Calculated properties

* H_i in a-In-Ge-O (In:Ge = 5:1), sample-averaged value: DD-PBE0 + transition-state theory with r2SCAN prefactors (remark: a learned potential made the glass; the activation energy is too high, to judge by measurements on In-Ga-Zn oxides) effective activation energy of defect diffusion, charge state +1, 100 to 400 °C 1.10 eV
* H_i in a-Ga-Zn-O (Ga:Zn = 1:1), S4 (162-atom structural model): r2SCAN + transition-state theory (remark: a learned potential made the glass; the activation energy is too high, to judge by measurements) effective activation energy of defect diffusion, charge state +1, 100 to 400 °C 0.97 eV, common logarithm of the pre-exponential diffusion constant D₀ in cm² s⁻¹, charge state +1, 100 to 400 °C -2.1
* amorphous indium tin zinc oxide (In:Sn:Zn = 1:1:1 in atomic ratio) with interstitial hydrogen, sample-averaged value: HSE06 (relaxed in HSE06) + transition-state theory with r2SCAN prefactors (remark: a learned potential made the glass; the activation energy is too high, to judge by measurements on In-Ga-Zn oxides) effective activation energy of defect diffusion, charge state +1, 100 to 400 °C 1.31 eV
* interstitial H in amorphous In-Sn-Zn oxide (In:Sn:Zn = 4:1:1), 150-atom sample no. 5: HSE06 (relaxed in HSE06) + transition-state theory with r2SCAN prefactors (remark: a learned potential made the glass; the activation energy is too high, to judge by measurements on In-Ga-Zn oxides) effective activation energy of defect diffusion, charge state +1, 100 to 400 °C 1.23 eV, common logarithm of the pre-exponential diffusion constant D₀ in cm² s⁻¹, charge state +1, 100 to 400 °C -1.1
* a-Ga2O3 with interstitial H, S3 (180-atom structural model): DD-PBE0 + transition-state theory with r2SCAN prefactors (remark: a learned potential made the glass; the activation energy is too high, to judge by measurements) effective activation energy of defect diffusion, charge state +1, 100 to 400 °C 0.95 eV, common logarithm of the pre-exponential diffusion constant D₀ in cm² s⁻¹, charge state +1, 100 to 400 °C -2.3
* amorphous indium gallium zinc oxide (In:Ga:Zn = 3:2:1 in atomic ratio) with interstitial hydrogen, S1 (174-atom structural model): HSE06 (relaxed in HSE06) + transition-state theory with r2SCAN prefactors (remark: a learned potential made the glass; the activation energy is too high, to judge by measurements) effective activation energy of defect diffusion, charge state +1, 100 to 400 °C 1.11 eV, common logarithm of the pre-exponential diffusion constant D₀ in cm² s⁻¹, charge state +1, 100 to 400 °C -1.6
* interstitial H in amorphous In-Ga-Sn-Zn oxide (In:Ga:Sn:Zn = 2:1:1:2), S5 (145-atom structural model): DD-PBE0 + transition-state theory with r2SCAN prefactors (remark: a learned potential made the glass; the activation energy is too high, to judge by measurements on In-Ga-Zn oxides) effective activation energy of defect diffusion, charge state +1, 100 to 400 °C 1.31 eV, common logarithm of the pre-exponential diffusion constant D₀ in cm² s⁻¹, charge state +1, 100 to 400 °C -0.9
* amorphous indium gallium zinc oxide (In:Ga:Zn = 5:1:6 in atomic ratio) with interstitial hydrogen, S6 (162-atom structural model): DD-PBE0 + transition-state theory with r2SCAN prefactors (remark: a learned potential made the glass; the activation energy is too high, to judge by measurements) effective activation energy of defect diffusion, charge state +1, 100 to 400 °C 0.85 eV, common logarithm of the pre-exponential diffusion constant D₀ in cm² s⁻¹, charge state +1, 100 to 400 °C -2.3
* amorphous indium gallium zinc oxide (In:Ga:Zn = 1:1:4 in atomic ratio) with interstitial hydrogen, S2 (156-atom structural model): HSE06 + transition-state theory with r2SCAN prefactors (remark: a learned potential made the glass; the activation energy is too high, to judge by measurements) effective activation energy of defect diffusion, charge state +1, 100 to 400 °C 1.15 eV, common logarithm of the pre-exponential diffusion constant D₀ in cm² s⁻¹, charge state +1, 100 to 400 °C -1.5
* interstitial H in amorphous In-Ti oxide (In:Ti = 5:1), 155-atom sample no. 4: HISS + transition-state theory with r2SCAN prefactors (remark: a learned potential made the glass; the activation energy is too high, to judge by measurements on In-Ga-Zn oxides) effective activation energy of defect diffusion, charge state +1, 100 to 400 °C 1.01 eV, common logarithm of the pre-exponential diffusion constant D₀ in cm² s⁻¹, charge state +1, 100 to 400 °C -1.5
* amorphous indium gallium zinc oxide (In:Ga:Zn = 1:3:2 in atomic ratio) with interstitial hydrogen, S3 (168-atom structural model): DD-PBE0 + transition-state theory with r2SCAN prefactors (remark: a learned potential made the glass; the activation energy is too high, to judge by measurements) effective activation energy of defect diffusion, charge state +1, 100 to 400 °C 1.52 eV, common logarithm of the pre-exponential diffusion constant D₀ in cm² s⁻¹, charge state +1, 100 to 400 °C -2.4